Simulation summary

1. α-quartz SiO2(10-10) with 7.6 vicinal silanols per nm², etch step (*O)3Si(OH) + HF(g) + HF(g) → (*O)3SiF + HF(g) + H2O(g) (HF replacing OH, with a second HF as the proton's relay), A<sub>cell</sub> = 1.31 nm²: r2SCAN+rVV10 theoretical initial thin-slab band gap including surface states 6.44 eV, theoretical E<sub>g</sub> (thin slab with surface states, after the step, any gaseous product desorbed) 6.31 eV
2. bare Si(100), with buckled dimers (p(2×2)), reaction AlMe3 → AlMe2* + Me* (dissociative adsorption), A<sub>cell</sub> = 1.18 nm²: HSE06-D3(BJ)//r2SCAN+rVV10 (remark: its k-points omit Γ, so the gap may be too wide) theoretical band gap of the thin slab before the reaction step (surface states included) 0.80 eV, highest occupied level of the slab relative to the vacuum level before the reaction -5.50 eV, lowest unoccupied energy level of the starting slab with respect to vacuum -4.70 eV, theoretical energy gap of the thin slab including surface states with the products bound to the surface 1.02 eV
3. H/Ge(110) at a coverage of one H on every top-layer Ge atom, etch step (*Ge)(*GeH)2GeF + HF(g) + H2O(g) → (*Ge)(*GeH)GeF2 + *GeH2 + H2O(g) (HF breaking the Ge-Ge chain bond, with H2O as the proton's relay), A<sub>cell</sub> = 1.36 nm²: HSE06-D3(BJ)//r2SCAN+rVV10 (remark: its k-points omit Γ, so the gap may be too wide) theoretical initial thin-slab band gap including surface states 2.48 eV, highest occupied level of the slab relative to the vacuum level before reaction -5.36 eV, pre-reaction lowest unoccupied energy level of the slab with respect to vacuum -2.88 eV, theoretical E<sub>g</sub> of the thin slab at the TS, surface states included 2.17 eV, theoretical E<sub>g</sub> (thin slab with surface states, after the step, any gaseous product desorbed) 2.41 eV, position of the slab's highest occupied electronic level after the step and loss of any gaseous product (vacuum level set to zero) -5.45 eV
4. β-Si<sub>3</sub>N<sub>4</sub>(10-10) slab capped with 4.5 NH<sub>2</sub>/nm² and 4.5 NH/nm², etch step (*N)3Si(NH2) + HF(g) + H2O(g) → (*N)3SiF + H2O(g) + NH3(g) (HF replacing NH2, with H2O as the proton's relay), A<sub>cell</sub> = 1.32 nm²: HSE06-D3(BJ)//r2SCAN+rVV10 theoretical initial thin-slab band gap including surface states 4.67 eV, highest occupied level of the slab relative to the vacuum level before reaction -5.52 eV, pre-reaction lowest unoccupied energy level of the slab with respect to vacuum -0.85 eV, theoretical E<sub>g</sub> (thin slab with surface states, after the step, any gaseous product desorbed) 4.80 eV, position of the slab's highest occupied electronic level after the step and loss of any gaseous product (vacuum level set to zero) -5.65 eV, bottom of the slab's unoccupied states relative to vacuum at the end of the step, with any evolved gas removed -0.85 eV